Computed values

compound; case; method; remark; molecular penetration barrier of the covering layer, gas-phase reference [eV]
H2 on Al3Ti(110) with Al termination and an Cl precoverage of 11.4 per nm²; supercell area of 1.4 nm²; rev-vdW-DF2; "the layer has a lower arrangement that the search missed; may include a further rebuilding of the surface; a rough estimate, and no saddle"; 1.19
Ni(CH2CHCH2)2 adsorbed on Ni-terminated δ-Ni2Si(100) (axes b < a < c) precovered with 6.7 CH3 per nm²; supercell area of 1.05 nm²; RPBE//rev-vdW-DF2; "a rough estimate, and no saddle; the path's top lies elsewhere"; 3.02
SiH3Cl on TaSi2(10-12) with Si termination and an I precoverage of 6.5 per nm²; supercell area of 1.53 nm²; optB88-vdW//rev-vdW-DF2; "a rough estimate, and no saddle; the path's top lies elsewhere"; 1.44
CoCp(CO)2 adsorbed on Si-terminated CoSi2(111) precovered with 6.1 I per nm²; supercell area of 1.49 nm²; r2SCAN+rVV10//rev-vdW-DF2; "the search may have missed a lower arrangement of the layer; a rough estimate, and no saddle; the path's top lies elsewhere"; 0.09
AlI3 on chlorine-covered, Al-terminated θ-CuAl2(001) (Cl coverage 8.2 nm⁻²); supercell area of 1.46 nm²; r2SCAN+rVV10//rev-vdW-DF2; a rough estimate, and no saddle; 0.36
N2O/Ir(111) with 3.1 acac nm⁻² preadsorbed; 1.61 nm² cell, acac: acetylacetonate; RPBE//rev-vdW-DF2; "the layer has a lower arrangement that the search missed; the search may have missed a lower arrangement of the layer; a rough estimate, and no saddle"; 1.00
SiH3N(CH3)2 adsorbed on Si-terminated C54-TiSi2(111) precovered with 3.9 (Cp) per nm²; 1.82 nm² cell; RPBE//rev-vdW-DF2; "the layer has a lower arrangement that the search missed; a rough estimate, and no saddle; the path's top lies elsewhere"; 3.06
Al(CH3)3 adsorbed on Mo(321) precovered with 3.6 N(CH3)2 per nm²; 1.11 nm² cell; RPBE//rev-vdW-DF2; a rough estimate, and no saddle; 2.33
TaCl5(ads) on Al3Ta(110) (Al-term., 3.6 CH3CH(CH2)CH3/nm² preadsorbed); supercell area of 1.4 nm²; rev-vdW-DF2; "a rough estimate, and no saddle; the path's top lies elsewhere"; 0.70
AlH(CH3)2 adsorbed on a RuAl(100) slab, Al-terminated and precovered with 2.5 EtCp per nm²; supercell area of 1.61 nm²; optB88-vdW//rev-vdW-DF2; "the search may have missed a lower arrangement of the layer; a rough estimate, and no saddle"; 0.25